With r2SCAN+rVV10, we obtain for partially Cl-exchanged GaN(10-10) (4.1 NH2 per nm² replaced by Cl), originally with one NH2 on each top Ga and one H on each top N (0.99 nm² cell) (remark: from a provisional projection) a mean ICOHP of the intact back bonds to N before the modification (surface Ga bonded to 1 Cl of the added atoms) of -5.46 eV and a mean ICOHP of the intact back bonds to N after the modification (surface Ga bonded to 1 Cl of the added atoms) of -5.71 eV.